Al$_{5}$Fe$_{4}$Ir, slab cut parallel to the (110) plane, approximately 8 Å thick, with Zn on the outermost Al sites by HSE06 -> calculated band gap 0.00 eV
Hf2Au3 (P4/nmm) by HSE06 -> density of states within about 0.2 eV of the Fermi level 0.224 states/eV per atom
lutetium polonide (LuPo) (Fm$\bar{3}$m, no. 225), La$_{Lu}$, 1 out of 16 by r²SCAN -> density of states within about 0.4 eV of the Fermi level 0.678 states/eV per atom
Ca$_{2}$SiTe$_{4}$ (Cmmm, no. 65) by PET-OMat-S (machine-learned potential) -> elastic Debye temperature 194.5 K